First-principles data

| compound | symmetry | case | method | remark | result |
|---|---|---|---|---|---|
| TiPtGe | P4/nmm | +1.5% biaxial strain in the (001) plane | DFT-LDA | - | near-Fermi-level density of states (DOS, window half-width ≈ 0.2 eV) 0.376 states/eV per atom |
| calcium magnesium rhodium silicide CaMgRh2Si2 | P-3m1 | - | mBEEF | - | near-Fermi-level density of states (DOS, window half-width ≈ 0.2 eV) 0.543 states/eV per atom |
| InAlPSb | P21/m | -2% biaxial strain in the (001) plane | HSE12s | - | near-Fermi-level density of states (DOS, window half-width ≈ 0.2 eV) 0.223 states/eV per atom; half-trace of the in-plane stress tensor (compression negative) -2.442 GPa |
| Pu-Ga compound PuGa2 | P6/mmm | +2.25% biaxial strain in the (11-20) plane | r²SCAN | - | near-Fermi-level density of states (DOS, window half-width ≈ 0.2 eV) 1.020 states/eV per atom; average vF 2.304 10⁵ m/s; spin polarisation in the vicinity of the Fermi level 49.01 %; maximum spin magnetic moment on a single atom 5.337 μB; elastic strain energy 7.500 meV atom⁻¹; half-trace of the in-plane stress tensor (compression negative) 2.794 GPa |
| Ir3Cu2Zn3 | Immm | - | GGA-PBEsol | - | near-Fermi-level density of states (DOS, window half-width ≈ 0.2 eV) 0.681 states/eV per atom |
| Sr-Zn-Ga-Pb compound Sr2Zn3Ga4Pb | P-4m2 | - | MS2 | - | near-Fermi-level density of states (DOS, window half-width ≈ 0.2 eV) 0.334 states/eV per atom |
| ZrSnS2Se2 | C2/m | - | r2SCAN+D3(BJ) | - | near-Fermi-level density of states (DOS, window half-width ≈ 0.2 eV) 0.126 states/eV per atom |
| BaMoCl6 | R-3 | - | EV93 | - | near-Fermi-level density of states (DOS, window half-width ≈ 0.2 eV) 0.592 states/eV per atom; spin polarisation in the vicinity of the Fermi level 100 %; maximum spin magnetic moment on a single atom 1.733 μB |
| Mo-W compound MoW6 | C2/m | - | optB88-vdW | - | near-Fermi-level density of states (DOS, window half-width ≈ 0.2 eV) 0.509 states/eV per atom |
| tantalum titanium molybdenum silicide Ta2TiMoSi4 | Pmm2 | +1% uniaxial strain along [010], other dimensions held | DFT-LDA | - | near-Fermi-level density of states (DOS, window half-width ≈ 0.2 eV) 0.432 states/eV per atom; elastic strain energy 1.769 meV atom⁻¹; σ (uniaxial, tension positive) 3.626 GPa |
| Sr-Ca-Cd compound Sr4CaCd | P4/mmm | - | HSEsol | - | near-Fermi-level density of states (DOS, window half-width ≈ 0.2 eV) 0.945 states/eV per atom; Voigt–Reuss–Hill shear modulus 8.02 GPa; aggregate Young's modulus Y (VRH) 20.56 GPa; C11 27.75 GPa; C12 8.16 GPa; C13 13.24 GPa |
| MnPt3Ni4 | P4/mmm | +1% biaxial strain in the (001) plane | GGA-PBEsol | not the ground state | near-Fermi-level density of states (DOS, window half-width ≈ 0.2 eV) 1.469 states/eV per atom; spin polarisation in the vicinity of the Fermi level -17.71 %; maximum spin magnetic moment on a single atom 3.291 μB; MAE per atom (> 0 for easy axis) 0.310 meV atom⁻¹; volumetric magnetocrystalline anisotropy Kmc (positive for easy axis, negative for easy plane) 3.950 MJ/m³; μ_orb of the most magnetic element 0.005 μB |